| formula | symmetry | theory | E_form [eV/atom] | experimental value |
|---|---|---|---|---|
| Rb3TaS4 | No. 217 | PBE | -1.25 | - |
| LiRhSiO4 | No. 91 | r²SCAN | -2.12 | - |
| K2ZnF4 | No. 139 | r²SCAN | -2.87 | - |
| BaCu3V2O8(OH)2 | No. 12 | r²SCAN | -1.86 | - |
| Ti5As3 | No. 193 | r²SCAN | -0.96 | - |
| Na3AcO3 | No. 221 | r²SCAN | -2.14 | - |
| Rb3TmO3 | No. 12 | r²SCAN | -2.14 | - |
| CaMoSiN4 | No. 82 | PBE | -0.78 | - |
| TlTi2F7 | No. 65 | r²SCAN | -3.33 | - |
| HfB | No. 12 | PBE | -0.73 | HfB (phase not stated): formation enthalpy = -1.02 eV/atom (298 K) |
| LiV3N4 | Pnnm | r²SCAN | -1.20 | - |
| SCl2 | No. 4 | r²SCAN+D4 | -0.21 | - |